B2 Fe1 Ir5 Mg2 (space group No. 127) | r²SCAN | E_form -0.49 eV/atom
Cl1 Nd1 Rh1 (space group No. 166) | rev-vdW-DF2 | E_form -1.43 eV/atom
Ag1 Cu1 Hg1 Sn1 Te4 (space group No. 82) | r²SCAN | E_form -0.19 eV/atom
L21 ScPd2Ga | r²SCAN | E_form -0.88 eV/atom